Simulation summary

formula, space group, theory, remark, maximum zone-center phonon frequency (no LO-TO splitting) [cm-1]
RhLaMg₂, Cmcm, PET-MAD-S 1.6 (machine-learned potential), without LO-TO splitting, 267